Relaxed structures from a DFT study of Mn substituting for Co at the coincidence interface of Si-terminated CoSi2(111) with N-terminated WC-type TaN(0001)

They can include metastable forms and reference structures, such as a clean host or a free molecule. Learned potentials proposed many of the starting structures, and made any amorphous part.

A periodic cell (Co34MnN48Si70Ta36, net moment 2.4 μB), relaxed in r2SCAN with the first 45 atoms held:
189
Lattice="9.3964 3.255 0 -7.5171 6.51 0 -0.7754 0.2275 25.0582" pbc="T T T"
Ta 1.243 6.477 20.294
Ta -1.62 7.061 20.345
Ta -4.402 7.584 20.32
Ta 0.317 9.251 20.282
Ta 0.34 1.654 20.4
Ta -2.516 2.176 20.389
Ta 5.021 3.206 20.403
Ta 2.19 3.766 20.399
Ta -0.641 4.386 20.411
Ta -3.502 4.877 20.402
Ta -6.312 5.417 20.385
Ta 4.037 5.917 20.4
N -1.221 1.073 21.616
N 5.325 4.849 21.649
N 1.466 8.096 21.562
N -2.223 3.815 21.657
N -5.101 4.271 21.656
N -0.349 6.086 21.668
N -5.903 7.038 21.727
N -1.121 8.677 21.718
N 3.455 2.626 21.77
N 0.604 3.313 21.799
N 2.375 5.402 21.755
N -3.159 6.54 21.75
Si 0.085 7.573 22.545
Si -4.241 7.507 22.83
Si 1.646 4.193 22.98
Si -0.588 0.895 23.198
Si -2.207 4.074 23.346
Si 5.314 4.475 23.313
Si 3.679 7.435 23.266
Co -2.213 6.383 23.612
Co -6.064 6.495 23.664
Co 6.92 2.899 23.793
Co 3.489 3.047 23.754
Co 1.75 6.306 23.801
Co -0.223 3.015 23.899
Co -4.011 3.235 24.411
Si -0.274 5.268 24.539
Si -4.089 5.486 24.519
Si 1.522 8.485 24.531
Si -2.158 1.924 24.7
Si 1.625 2.029 24.684
Si 3.479 5.184 24.723
Si -2.314 8.387 24.719
Si -5.259 5.991 0.991
Si -1.422 5.963 0.986
Si 2.296 5.965 1.035
Si 0.438 2.698 1.115
Si 4.169 2.714 1.099
Si 0.363 9.182 1.054
Si 5.999 5.827 1.442
Co -3.346 4.821 1.676
Co 0.405 4.875 1.794
Co 2.263 8.131 1.766
Co -1.454 1.562 1.898
Co 2.307 1.58 1.871
Co 4.096 4.823 1.941
Co -1.512 8.073 1.883
Si 0.42 0.486 2.641
Si -1.461 3.769 2.623
Si -3.374 6.949 2.642
Si 0.387 7.015 2.627
Si 4.107 7.047 2.6
Si 2.225 3.734 2.669
Si 6.019 3.688 2.7
Si -3.414 4.744 4.078
Si 0.336 4.756 4.138
Si 2.209 8.01 4.117
Si -1.535 1.472 4.202
Si 2.229 1.489 4.175
Si 4.072 4.715 4.218
Si -1.551 7.986 4.188
Co 0.347 0.384 4.94
Co -1.554 3.657 4.916
Co -3.432 6.866 4.937
Co 0.338 6.903 4.937
Co 4.083 6.912 4.874
Co 2.187 3.645 4.965
Co 5.956 3.649 4.973
Si 0.31 2.547 5.706
Si 4.069 2.529 5.71
Si -5.319 5.798 5.718
Si -1.548 5.804 5.718
Si 2.187 5.805 5.721
Si 5.963 5.819 5.705
Si 0.327 9.065 5.693
Si 4.027 6.818 7.106
Si 0.297 0.305 7.227
Si -1.585 3.548 7.209
Si 2.133 3.563 7.239
Si 5.894 3.573 7.244
Si -3.484 6.8 7.222
Si 0.274 6.826 7.236
Co 3.996 2.416 8.028
Co 0.276 2.454 8.023
Co 0.246 9.017 7.989
Co -5.371 5.649 8.067
Co -1.592 5.714 8.059
Co 2.162 5.739 8.082
Co 5.869 5.77 8.06
Si 4.017 4.523 8.682
Si -3.438 4.67 8.684
Si 2.134 1.333 8.826
Si -1.611 1.388 8.8
Si 0.261 4.587 8.818
Si -1.612 7.915 8.78
Si 2.027 7.943 8.759
Mn 3.972 6.763 9.632
Si 0.304 2.341 10.283
Si 3.968 2.407 10.343
Si 5.975 5.561 10.316
Si -5.449 5.693 10.341
Si -1.631 5.686 10.305
Si 0.229 9.015 10.266
Si 1.95 5.501 10.386
Co 3.994 4.609 10.914
Co 2.053 7.798 11.071
Co -1.592 7.909 11.059
Co 2.089 1.191 11.185
Co -1.562 1.326 11.187
Co 0.15 4.39 11.228
Si -1.919 3.619 11.601
Si -3.445 6.686 11.592
Si 0.172 6.698 11.669
Si 2.219 3.325 12.012
Si 5.856 3.637 11.987
Si 3.568 6.527 12.149
Si -7.432 6.591 12.199
N -1.166 1.089 13.129
N -6.019 7.123 13.139
N 1.646 8.278 13.102
N -1.298 8.788 13.122
N 0.754 3.397 13.153
N -0.219 6.091 13.229
N 3.375 2.826 13.3
N -2.183 3.824 13.261
N -5.003 4.298 13.269
N 5.354 4.823 13.258
N 2.614 5.555 13.307
N -3.18 6.525 13.26
Ta 0.326 1.726 14.518
Ta -2.468 2.186 14.521
Ta -0.581 4.41 14.496
Ta -3.438 4.896 14.529
Ta -6.221 5.462 14.541
Ta 1.296 6.591 14.547
Ta -1.577 7.106 14.485
Ta -4.421 7.641 14.515
Ta 0.31 9.253 14.494
Ta 4.976 3.26 14.584
Ta 2.209 3.906 14.622
Ta 4.145 5.97 14.653
N -1.241 1.12 16
N 0.627 3.309 16.027
N -2.179 3.824 16.001
N -4.998 4.366 16.044
N -0.307 6.006 15.986
N -3.138 6.538 15.99
N -5.955 7.097 16.009
N 1.581 8.184 16.006
N -1.252 8.698 15.998
N 3.431 2.739 16.052
N 5.354 4.884 16.065
N 2.525 5.476 16.074
Ta 1.249 6.537 17.439
Ta -1.574 7.069 17.425
Ta -4.391 7.61 17.442
Ta 0.314 9.251 17.42
Ta 0.31 1.658 17.453
Ta -2.498 2.195 17.465
Ta 5.012 3.268 17.474
Ta 2.188 3.819 17.486
Ta -0.634 4.367 17.452
Ta -3.445 4.899 17.46
Ta -6.264 5.45 17.452
Ta 4.081 5.984 17.501
N 1.561 8.151 18.845
N -1.244 1.116 18.879
N 3.445 2.718 18.902
N 0.616 3.281 18.915
N -2.202 3.821 18.916
N -5.035 4.348 18.915
N 5.327 4.876 18.922
N 2.499 5.42 18.896
N -0.336 5.987 18.864
N -3.149 6.51 18.877
N -5.971 7.062 18.891
N -1.258 8.683 18.865

A periodic cell (Co34MnN48Si70Ta36), relaxed in r2SCAN with the first 45 atoms held:
189
Lattice="9.3964 3.255 0 -7.5171 6.51 0 -0.7754 0.2275 25.0582" pbc="T T T"
Ta 1.243 6.477 20.294
Ta -1.62 7.061 20.345
Ta -4.402 7.584 20.32
Ta 0.317 9.251 20.282
Ta 0.34 1.654 20.4
Ta -2.516 2.176 20.389
Ta 5.021 3.206 20.403
Ta 2.19 3.766 20.399
Ta -0.641 4.386 20.411
Ta -3.502 4.877 20.402
Ta -6.312 5.417 20.385
Ta 4.037 5.917 20.4
N -1.221 1.073 21.616
N 5.325 4.849 21.649
N 1.466 8.096 21.562
N -2.223 3.815 21.657
N -5.101 4.271 21.656
N -0.349 6.086 21.668
N -5.903 7.038 21.727
N -1.121 8.677 21.718
N 3.455 2.626 21.77
N 0.604 3.313 21.799
N 2.375 5.402 21.755
N -3.159 6.54 21.75
Si 0.085 7.573 22.545
Si -4.241 7.507 22.83
Si 1.646 4.193 22.98
Si -0.588 0.895 23.198
Si -2.207 4.074 23.346
Si 5.314 4.475 23.313
Si 3.679 7.435 23.266
Co -2.213 6.383 23.612
Co -6.064 6.495 23.664
Co 6.92 2.899 23.793
Co 3.489 3.047 23.754
Co 1.75 6.306 23.801
Co -0.223 3.015 23.899
Co -4.011 3.235 24.411
Si -0.274 5.268 24.539
Si -4.089 5.486 24.519
Si 1.522 8.485 24.531
Si -2.158 1.924 24.7
Si 1.625 2.029 24.684
Si 3.479 5.184 24.723
Si -2.314 8.387 24.719
Si -5.25 5.999 0.99
Si -1.417 5.966 0.988
Si 2.305 5.969 1.036
Si 0.445 2.702 1.114
Si 4.177 2.719 1.094
Si 0.377 9.186 1.052
Si 6.008 5.838 1.442
Co -3.343 4.828 1.682
Co 0.413 4.878 1.789
Co 2.281 8.134 1.764
Co -1.446 1.568 1.895
Co 2.319 1.589 1.871
Co 4.107 4.827 1.94
Co -1.5 8.079 1.877
Si 0.434 0.496 2.63
Si -1.451 3.778 2.623
Si -3.363 6.958 2.642
Si 0.405 7.021 2.611
Si 4.117 7.044 2.628
Si 2.236 3.744 2.667
Si 6.03 3.696 2.678
Si -3.398 4.766 4.086
Si 0.359 4.774 4.135
Si 2.243 8.024 4.113
Si -1.525 1.496 4.194
Si 2.245 1.498 4.175
Si 4.091 4.749 4.217
Si -1.527 7.995 4.178
Co 0.353 0.401 4.922
Co -1.537 3.68 4.913
Co 5.97 3.658 4.941
Co -3.404 6.89 4.94
Co 0.373 6.927 4.907
Co 4.113 6.938 4.922
Co 2.212 3.66 4.962
Si 4.08 2.544 5.725
Si 0.332 2.566 5.691
Si -5.299 5.827 5.704
Si -1.515 5.827 5.705
Si 2.226 5.832 5.707
Si 5.982 5.841 5.693
Si 0.348 9.077 5.684
Si 0.31 0.321 7.205
Si -1.548 3.587 7.207
Si 2.184 3.578 7.239
Si 5.922 3.568 7.172
Si -3.465 6.842 7.224
Si 4.058 6.837 7.22
Si 0.33 6.868 7.189
Co 0.318 2.47 7.993
Co -5.357 5.749 8.029
Co 5.951 5.684 8.025
Co -1.53 5.758 8.047
Co 2.145 5.756 8.039
Co 0.275 9.033 8
Co 4.055 2.49 8.076
Si -3.455 4.645 8.617
Si 3.986 4.694 8.737
Si -1.584 7.884 8.654
Si -1.524 1.425 8.774
Si 2.178 1.394 8.833
Si 0.33 4.584 8.836
Si 2.148 7.911 8.792
Mn 5.922 3.483 9.671
Si 0.309 2.303 10.244
Si -5.51 5.739 10.311
Si -1.515 5.651 10.283
Si 2.129 5.667 10.345
Si 5.954 5.792 10.29
Si 0.325 8.974 10.251
Si 3.915 2.445 10.391
Co -3.517 4.72 10.8
Co 4.092 4.708 10.976
Co -1.575 1.325 11.135
Co 0.364 4.283 11.208
Co 1.924 7.83 11.16
Co 2.051 1.271 11.275
Si -1.717 3.55 11.629
Si 0.115 6.594 11.638
Si -3.373 6.814 11.566
Si 3.998 6.934 11.661
Si 5.971 3.584 12.047
Si -7.435 6.599 12.223
Si 2.36 3.935 12.251
N -1.162 1.085 13.115
N -6.008 7.121 13.131
N 0.724 3.424 13.211
N -5.019 4.294 13.239
N 5.338 4.793 13.185
N -0.244 6.122 13.242
N -3.144 6.592 13.237
N 1.644 8.281 13.153
N -1.264 8.805 13.185
N 3.34 2.84 13.315
N -2.152 3.824 13.256
N 2.511 5.378 13.35
Ta 0.318 1.726 14.524
Ta -2.486 2.191 14.508
Ta -0.605 4.417 14.515
Ta -3.436 4.91 14.504
Ta -6.216 5.455 14.533
Ta 1.305 6.579 14.534
Ta -1.573 7.121 14.494
Ta -4.425 7.644 14.515
Ta 0.318 9.262 14.522
Ta 4.973 3.26 14.59
Ta 4.104 5.955 14.556
Ta 2.179 3.844 14.724
N -1.25 1.124 16.003
N -2.191 3.824 15.995
N -5 4.353 16.01
N 5.334 4.895 16.038
N -0.304 6.012 15.994
N -3.139 6.537 15.985
N -5.959 7.093 16.012
N 1.582 8.177 16.003
N -1.252 8.706 16.009
N 3.438 2.722 16.08
N 0.597 3.296 16.065
N 2.521 5.468 16.076
Ta -3.452 4.896 17.448
Ta -6.264 5.444 17.445
Ta 1.248 6.536 17.439
Ta -1.576 7.069 17.428
Ta -4.393 7.603 17.447
Ta 0.313 9.25 17.425
Ta 0.303 1.652 17.462
Ta -2.508 2.195 17.456
Ta 5.011 3.271 17.476
Ta 2.184 3.814 17.513
Ta -0.644 4.367 17.461
Ta 4.078 5.984 17.479
N 1.561 8.15 18.844
N -1.25 1.117 18.88
N 3.447 2.714 18.908
N 0.609 3.278 18.922
N -2.208 3.821 18.914
N -5.035 4.344 18.908
N 5.322 4.879 18.917
N 2.501 5.423 18.897
N -0.337 5.988 18.866
N -3.15 6.506 18.876
N -5.973 7.057 18.891
N -1.259 8.684 18.866

A periodic cell (Co35N48Si70Ta36), relaxed in r2SCAN with the first 45 atoms held:
189
Lattice="9.3964 3.255 0 -7.5171 6.51 0 -0.7754 0.2275 25.0582" pbc="T T T"
Ta 1.243 6.477 20.294
Ta -1.62 7.061 20.345
Ta -4.402 7.584 20.32
Ta 0.317 9.251 20.282
Ta 0.34 1.654 20.4
Ta -2.516 2.176 20.389
Ta 5.021 3.206 20.403
Ta 2.19 3.766 20.399
Ta -0.641 4.386 20.411
Ta -3.502 4.877 20.402
Ta -6.312 5.417 20.385
Ta 4.037 5.917 20.4
N -1.221 1.073 21.616
N 5.325 4.849 21.649
N 1.466 8.096 21.562
N -2.223 3.815 21.657
N -5.101 4.271 21.656
N -0.349 6.086 21.668
N -5.903 7.038 21.727
N -1.121 8.677 21.718
N 3.455 2.626 21.77
N 0.604 3.313 21.799
N 2.375 5.402 21.755
N -3.159 6.54 21.75
Si 0.085 7.573 22.545
Si -4.241 7.507 22.83
Si 1.646 4.193 22.98
Si -0.588 0.895 23.198
Si -2.207 4.074 23.346
Si 5.314 4.475 23.313
Si 3.679 7.435 23.266
Co -2.213 6.383 23.612
Co -6.064 6.495 23.664
Co 6.92 2.899 23.793
Co 3.489 3.047 23.754
Co 1.75 6.306 23.801
Co -0.223 3.015 23.899
Co -4.011 3.235 24.411
Si -0.274 5.268 24.539
Si -4.089 5.486 24.519
Si 1.522 8.485 24.531
Si -2.158 1.924 24.7
Si 1.625 2.029 24.684
Si 3.479 5.184 24.723
Si -2.314 8.387 24.719
Si -5.249 5.998 0.991
Si -1.415 5.963 0.988
Si 2.305 5.971 1.036
Si 0.448 2.702 1.114
Si 4.177 2.717 1.096
Si 0.379 9.185 1.053
Si 6.01 5.838 1.442
Co -3.34 4.828 1.684
Co 0.416 4.877 1.793
Co 2.282 8.135 1.766
Co -1.442 1.569 1.893
Co 2.32 1.588 1.874
Co 4.107 4.83 1.937
Co -1.499 8.075 1.875
Si 0.434 0.496 2.636
Si -1.447 3.776 2.624
Si -3.361 6.957 2.646
Si 0.407 7.02 2.616
Si 4.119 7.044 2.629
Si 2.238 3.743 2.671
Si 6.033 3.695 2.67
Si -3.393 4.766 4.088
Si 0.366 4.771 4.141
Si 2.247 8.023 4.115
Si -1.522 1.489 4.191
Si 2.247 1.495 4.18
Si 4.097 4.748 4.214
Si -1.523 7.988 4.173
Co 0.353 0.397 4.933
Co 5.972 3.649 4.925
Co -1.533 3.671 4.914
Co -3.401 6.89 4.948
Co 0.376 6.927 4.913
Co 4.117 6.936 4.924
Co 2.224 3.657 4.969
Si 4.09 2.542 5.736
Si 0.34 2.566 5.693
Si -5.296 5.827 5.708
Si -1.51 5.82 5.705
Si 2.23 5.83 5.71
Si 5.985 5.831 5.689
Si 0.346 9.076 5.694
Si 5.935 3.578 7.144
Si 0.305 0.321 7.215
Si -1.54 3.576 7.21
Si 2.204 3.577 7.247
Si -3.456 6.837 7.231
Si 4.063 6.844 7.22
Si 0.328 6.862 7.195
Co 0.342 2.474 7.993
Co -1.528 5.734 8.043
Co 5.95 5.674 8.027
Co -5.352 5.757 8.032
Co 2.148 5.765 8.04
Co 0.252 9.034 8.03
Co 4.101 2.494 8.113
Si -3.456 4.643 8.637
Si 3.989 4.705 8.717
Si -1.575 7.851 8.653
Si -1.511 1.441 8.753
Si 2.186 1.397 8.848
Si 0.341 4.582 8.836
Si 2.159 7.911 8.794
Co 5.95 3.441 9.671
Si 0.298 2.302 10.255
Si -1.502 5.646 10.283
Si 2.151 5.648 10.348
Si -5.494 5.734 10.318
Si 5.95 5.819 10.281
Si 0.375 8.976 10.251
Si 3.898 2.418 10.408
Co -3.499 4.741 10.826
Co 4.146 4.644 10.938
Co -1.62 1.299 11.092
Co 0.376 4.291 11.207
Co 1.956 7.808 11.159
Co 2.012 1.253 11.295
Si -1.701 3.533 11.623
Si 0.132 6.597 11.634
Si -3.357 6.839 11.56
Si 4.024 6.911 11.66
Si 5.984 3.617 12.077
Si 2.378 3.944 12.244
Si -7.45 6.595 12.217
N -1.174 1.079 13.105
N -6.016 7.118 13.132
N 0.726 3.427 13.208
N -2.149 3.815 13.249
N -5.013 4.29 13.237
N 5.336 4.805 13.209
N -0.241 6.128 13.238
N -3.142 6.597 13.233
N 1.648 8.278 13.151
N -1.266 8.81 13.182
N 3.34 2.843 13.318
N 2.521 5.383 13.344
Ta 0.315 1.726 14.518
Ta -2.485 2.193 14.514
Ta -0.605 4.419 14.511
Ta -3.434 4.912 14.499
Ta -6.217 5.454 14.53
Ta 1.304 6.576 14.533
Ta -1.575 7.123 14.492
Ta -4.427 7.646 14.512
Ta 0.316 9.261 14.521
Ta 4.97 3.26 14.597
Ta 4.105 5.957 14.562
Ta 2.175 3.847 14.721
N -1.25 1.124 16.005
N -2.191 3.825 15.994
N -5 4.354 16.009
N 5.333 4.895 16.043
N -0.305 6.012 15.993
N -3.141 6.538 15.982
N -5.96 7.093 16.01
N 1.582 8.177 16.002
N -1.254 8.706 16.009
N 3.435 2.723 16.08
N 0.595 3.296 16.062
N 2.521 5.469 16.077
Ta -3.452 4.897 17.447
Ta -6.265 5.444 17.444
Ta 1.248 6.536 17.438
Ta -1.576 7.069 17.427
Ta -4.394 7.603 17.445
Ta 0.313 9.25 17.425
Ta 0.303 1.652 17.46
Ta -2.508 2.196 17.458
Ta 5.01 3.27 17.478
Ta 2.183 3.814 17.512
Ta -0.644 4.367 17.46
Ta 4.077 5.985 17.48
N 1.561 8.15 18.844
N -1.249 1.117 18.88
N 3.446 2.714 18.908
N 0.609 3.278 18.922
N -2.208 3.821 18.914
N -5.035 4.344 18.908
N 5.322 4.879 18.918
N 2.501 5.423 18.897
N -0.337 5.988 18.866
N -3.15 6.506 18.875
N -5.973 7.057 18.89
N -1.259 8.684 18.867

A periodic cell (Co34MnN48Si70Ta36), relaxed in r2SCAN with the first 45 atoms held:
189
Lattice="9.3964 3.255 0 -7.5171 6.51 0 -0.7754 0.2275 25.0582" pbc="T T T"
Ta 1.243 6.477 20.294
Ta -1.62 7.061 20.345
Ta -4.402 7.584 20.32
Ta 0.317 9.251 20.282
Ta 0.34 1.654 20.4
Ta -2.516 2.176 20.389
Ta 5.021 3.206 20.403
Ta 2.19 3.766 20.399
Ta -0.641 4.386 20.411
Ta -3.502 4.877 20.402
Ta -6.312 5.417 20.385
Ta 4.037 5.917 20.4
N -1.221 1.073 21.616
N 5.325 4.849 21.649
N 1.466 8.096 21.562
N -2.223 3.815 21.657
N -5.101 4.271 21.656
N -0.349 6.086 21.668
N -5.903 7.038 21.727
N -1.121 8.677 21.718
N 3.455 2.626 21.77
N 0.604 3.313 21.799
N 2.375 5.402 21.755
N -3.159 6.54 21.75
Si 0.085 7.573 22.545
Si -4.241 7.507 22.83
Si 1.646 4.193 22.98
Si -0.588 0.895 23.198
Si -2.207 4.074 23.346
Si 5.314 4.475 23.313
Si 3.679 7.435 23.266
Co -2.213 6.383 23.612
Co -6.064 6.495 23.664
Co 6.92 2.899 23.793
Co 3.489 3.047 23.754
Co 1.75 6.306 23.801
Co -0.223 3.015 23.899
Co -4.011 3.235 24.411
Si -0.274 5.268 24.539
Si -4.089 5.486 24.519
Si 1.522 8.485 24.531
Si -2.158 1.924 24.7
Si 1.625 2.029 24.684
Si 3.479 5.184 24.723
Si -2.314 8.387 24.719
Si -1.389 6.029 0.989
Si 2.34 6.044 1.033
Si -5.218 6.069 0.991
Si 0.409 9.26 1.05
Si 0.472 2.783 1.109
Si 4.207 2.789 1.092
Si 6.058 5.936 1.458
Co -3.306 4.922 1.7
Co 0.454 4.961 1.788
Co 2.317 8.219 1.763
Co -1.413 1.654 1.894
Co 2.352 1.674 1.863
Co 4.159 4.918 1.931
Co -1.458 8.163 1.875
Si 0.477 0.596 2.621
Si -1.403 3.876 2.633
Si -3.319 7.075 2.636
Si 0.455 7.115 2.598
Si 4.167 7.147 2.619
Si 2.285 3.842 2.658
Si 6.076 3.792 2.701
Si -3.316 4.946 4.087
Si 0.443 4.941 4.125
Si 2.324 8.205 4.109
Si -1.46 1.686 4.19
Si 2.329 1.69 4.163
Si 4.196 4.921 4.208
Si -1.427 8.181 4.173
Co 0.425 0.61 4.909
Co -1.454 3.872 4.92
Co -3.3 7.11 4.929
Co 0.468 7.104 4.889
Co 4.21 7.112 4.903
Co 6.064 3.833 4.989
Co 2.311 3.857 4.954
Si -5.204 6.027 5.612
Si 0.421 2.778 5.685
Si -1.419 6.032 5.693
Si 2.341 6.031 5.71
Si 6.079 6.02 5.716
Si 0.443 9.267 5.686
Si 4.184 2.771 5.757
Si 0.482 7.102 7.142
Si 0.388 0.597 7.183
Si -1.462 3.88 7.193
Si 2.305 3.901 7.214
Si 4.219 7.079 7.191
Si -3.268 7.151 7.211
Si 6.071 3.831 7.256
Co -5.172 6.03 7.871
Co 0.393 2.794 8.007
Co -1.378 6.09 8.046
Co 0.428 9.203 8.02
Co -3.307 2.729 8.059
Co 2.334 6.052 8.066
Co 4.136 2.831 8.166
Si 2.259 1.644 8.506
Si -3.311 4.949 8.571
Si 0.448 4.908 8.697
Si 2.414 8.26 8.713
Si -1.419 1.651 8.814
Si -1.497 8.258 8.826
Si 4.206 4.997 8.874
Mn 0.514 6.991 9.749
Si -5.103 6.136 10.147
Si 0.469 9.343 10.244
Si 0.402 2.837 10.296
Si -1.446 6.12 10.343
Si 2.528 6.148 10.341
Si 4.432 2.995 10.446
Si 6.102 5.921 10.363
Co 2.466 1.962 10.658
Co -3.213 4.951 10.751
Co 2.384 8.364 10.969
Co -1.242 1.563 11.2
Co -1.338 8.312 11.156
Co 4.148 5.1 11.46
Si -3.304 7.144 11.603
Si 4.314 7.385 11.609
Si 0.89 0.724 11.677
Si -1.501 3.79 11.664
Si 0.439 7.093 12.033
Si 2.207 3.601 12.266
Si 6.452 3.806 12.261
N 1.489 8.059 13.088
N -1.396 1.074 13.164
N 5.318 4.784 13.161
N 2.523 5.223 13.157
N -0.276 6.013 13.195
N -3.191 6.58 13.234
N -1.265 8.745 13.154
N 0.723 3.274 13.291
N -2.15 3.807 13.257
N -5.013 4.324 13.287
N -6.037 7.054 13.279
N 3.338 2.724 13.353
Ta 0.248 1.641 14.536
Ta -0.602 4.37 14.525
Ta -3.452 4.891 14.519
Ta -6.309 5.393 14.51
Ta 4.07 5.914 14.511
Ta 1.294 6.465 14.531
Ta -1.578 7.061 14.501
Ta 0.309 9.204 14.514
Ta -2.531 2.199 14.555
Ta 4.951 3.22 14.573
Ta -4.449 7.583 14.561
Ta 2.176 3.778 14.727
N -1.286 1.09 16.013
N -2.202 3.807 16.014
N -5.029 4.326 15.994
N 5.301 4.869 16.031
N -0.321 5.967 16.004
N -3.151 6.503 16.002
N -6 7.044 16.014
N 1.549 8.119 15.995
N -1.269 8.668 16.005
N 3.429 2.689 16.089
N 0.584 3.248 16.072
N 2.515 5.425 16.059
Ta -6.284 5.413 17.439
Ta 1.237 6.504 17.437
Ta -1.588 7.044 17.432
Ta 0.295 9.22 17.424
Ta 0.285 1.623 17.468
Ta -2.527 2.173 17.465
Ta 4.999 3.247 17.475
Ta 2.173 3.788 17.514
Ta -0.655 4.34 17.47
Ta -3.469 4.873 17.453
Ta 4.062 5.961 17.469
Ta -4.411 7.575 17.456
N 1.552 8.132 18.842
N -1.261 1.103 18.881
N 3.442 2.701 18.91
N 0.603 3.264 18.925
N -2.217 3.809 18.918
N -5.045 4.329 18.907
N 5.312 4.867 18.917
N 2.495 5.408 18.896
N -0.342 5.973 18.869
N -3.157 6.492 18.881
N -5.982 7.04 18.894
N -1.266 8.67 18.868

A periodic cell (Co35N48Si70Ta36), relaxed in r2SCAN with the first 45 atoms held:
189
Lattice="9.3964 3.255 0 -7.5171 6.51 0 -0.7754 0.2275 25.0582" pbc="T T T"
Ta 1.243 6.477 20.294
Ta -1.62 7.061 20.345
Ta -4.402 7.584 20.32
Ta 0.317 9.251 20.282
Ta 0.34 1.654 20.4
Ta -2.516 2.176 20.389
Ta 5.021 3.206 20.403
Ta 2.19 3.766 20.399
Ta -0.641 4.386 20.411
Ta -3.502 4.877 20.402
Ta -6.312 5.417 20.385
Ta 4.037 5.917 20.4
N -1.221 1.073 21.616
N 5.325 4.849 21.649
N 1.466 8.096 21.562
N -2.223 3.815 21.657
N -5.101 4.271 21.656
N -0.349 6.086 21.668
N -5.903 7.038 21.727
N -1.121 8.677 21.718
N 3.455 2.626 21.77
N 0.604 3.313 21.799
N 2.375 5.402 21.755
N -3.159 6.54 21.75
Si 0.085 7.573 22.545
Si -4.241 7.507 22.83
Si 1.646 4.193 22.98
Si -0.588 0.895 23.198
Si -2.207 4.074 23.346
Si 5.314 4.475 23.313
Si 3.679 7.435 23.266
Co -2.213 6.383 23.612
Co -6.064 6.495 23.664
Co 6.92 2.899 23.793
Co 3.489 3.047 23.754
Co 1.75 6.306 23.801
Co -0.223 3.015 23.899
Co -4.011 3.235 24.411
Si -0.274 5.268 24.539
Si -4.089 5.486 24.519
Si 1.522 8.485 24.531
Si -2.158 1.924 24.7
Si 1.625 2.029 24.684
Si 3.479 5.184 24.723
Si -2.314 8.387 24.719
Si -1.356 6.024 0.989
Si 2.376 6.049 1.037
Si -5.181 6.071 0.997
Si 0.448 9.255 1.048
Si 0.511 2.777 1.109
Si 4.241 2.793 1.092
Si 6.131 5.932 1.46
Co -3.263 4.915 1.705
Co 0.497 4.958 1.784
Co 2.364 8.223 1.772
Co -1.35 1.639 1.903
Co 2.4 1.677 1.873
Co 4.213 4.929 1.929
Co -1.418 8.16 1.871
Si -1.342 3.868 2.641
Si -3.269 7.067 2.638
Si 0.504 7.115 2.595
Si 4.223 7.147 2.64
Si 0.54 0.596 2.652
Si 2.34 3.846 2.654
Si 6.133 3.79 2.688
Si -3.226 4.932 4.1
Si 0.533 4.947 4.121
Si 2.421 8.212 4.123
Si -1.336 1.69 4.198
Si 2.426 1.687 4.179
Si 4.294 4.933 4.213
Si -1.334 8.181 4.173
Co -1.341 3.872 4.931
Co 2.401 3.867 4.949
Co -3.201 7.085 4.927
Co 0.566 7.106 4.875
Co 4.3 7.124 4.94
Co 0.544 0.609 4.951
Co 6.184 3.845 4.959
Si -3.212 2.773 5.705
Si 0.539 2.776 5.73
Si 4.297 2.763 5.689
Si -5.088 6.036 5.694
Si -1.312 6.031 5.703
Si 2.437 6.033 5.727
Si 0.558 9.272 5.689
Si 0.608 7.118 7.115
Si 0.584 0.607 7.237
Si -1.306 3.868 7.213
Si 2.448 3.875 7.225
Si 6.238 3.855 7.226
Si -3.14 7.146 7.22
Si 4.339 7.112 7.234
Co -3.164 2.751 8.029
Co 4.33 2.829 7.991
Co -5.006 6.071 7.99
Co 0.591 9.213 8.02
Co 0.566 2.761 8.079
Co -1.206 6.083 8.06
Co 2.424 6.051 8.103
Si -3.149 4.946 8.654
Si 0.581 4.869 8.692
Si 2.552 8.251 8.718
Si -1.289 1.651 8.815
Si 2.493 1.726 8.772
Si 4.356 4.963 8.826
Si -1.352 8.259 8.761
Co 0.628 6.884 9.823
Si -3.123 2.67 10.312
Si 4.491 2.87 10.259
Si -1.371 6.042 10.31
Si -5.01 6.086 10.25
Si 0.574 9.342 10.251
Si 0.577 2.787 10.353
Si 2.658 5.992 10.369
Co -3.136 4.899 10.865
Co 2.431 8.231 10.949
Co 2.613 1.917 11.05
Co -1.23 8.231 11.079
Co -1.183 1.59 11.193
Co 4.458 4.941 11.248
Si -3.158 7.079 11.62
Si 4.365 7.234 11.612
Si 0.821 0.601 11.668
Si -1.352 3.782 11.724
Si 0.438 7.101 12.084
Si 6.452 3.804 12.197
Si 2.088 3.805 12.264
N -1.414 1.077 13.143
N 5.298 4.79 13.129
N 1.479 8.058 13.125
N -1.279 8.747 13.1
N 3.255 2.727 13.223
N -2.168 3.814 13.249
N -0.294 6.015 13.22
N 0.657 3.306 13.295
N -5.043 4.293 13.279
N 2.424 5.272 13.269
N -3.18 6.559 13.25
N -6.094 7.043 13.271
Ta 0.23 1.651 14.534
Ta -2.56 2.192 14.536
Ta 4.92 3.214 14.517
Ta -3.476 4.888 14.52
Ta -6.319 5.387 14.507
Ta 4.04 5.906 14.513
Ta -1.599 7.069 14.514
Ta -4.473 7.587 14.528
Ta 0.282 9.212 14.505
Ta -0.639 4.379 14.551
Ta 1.263 6.472 14.576
Ta 2.142 3.77 14.724
N -1.304 1.091 16.005
N -2.225 3.804 16.015
N -5.046 4.321 15.996
N 5.282 4.862 16.015
N -0.342 5.972 16.025
N -3.17 6.504 15.996
N -6.012 7.046 16.005
N 1.535 8.129 16.002
N -1.291 8.676 15.996
N 3.414 2.68 16.062
N 0.563 3.248 16.078
N 2.494 5.417 16.071
Ta -6.295 5.416 17.439
Ta 1.224 6.506 17.449
Ta -1.603 7.048 17.435
Ta -4.422 7.576 17.446
Ta 0.281 9.224 17.421
Ta 0.273 1.622 17.466
Ta -2.541 2.171 17.46
Ta 4.985 3.246 17.459
Ta 2.163 3.785 17.512
Ta -0.669 4.34 17.478
Ta -3.482 4.873 17.453
Ta 4.051 5.958 17.467
N 1.545 8.135 18.843
N -1.269 1.103 18.879
N 3.436 2.7 18.904
N 0.596 3.263 18.925
N -2.226 3.808 18.918
N -5.052 4.328 18.906
N 5.305 4.864 18.912
N 2.49 5.404 18.896
N -0.35 5.974 18.873
N -3.165 6.493 18.879
N -5.987 7.041 18.891
N -1.275 8.674 18.865
